Compound  Symmetry  System  Theory  Result
Hf2Nb2C2SeS  P-6m2  superlattice with 1/1 periodicity  PET-OMAD-S (machine-learned potential)  modulus of rigidity (Hill average) 104.1 GPa; modulus of elasticity (Hill average) 261.1 GPa; single-crystal elastic constant C11 288.0 GPa; single-crystal elastic constant C12 99.82 GPa; single-crystal elastic constant C13 130.1 GPa; single-crystal elastic constant C33 303.3 GPa
VMoC2  P3m1  2 + 2 superlattice  PET-OMat-S (machine-learned potential)  modulus of rigidity (Hill average) 183.8 GPa; modulus of elasticity (Hill average) 463.7 GPa; maximum zone-centre vibrational frequency of the computational cell 723.3 1/cm; νH 0.262; speed of sound (longitudinal, polycrystalline) 8.904 km s⁻¹; transverse wave speed cT in a polycrystalline solid 5.059 km s⁻¹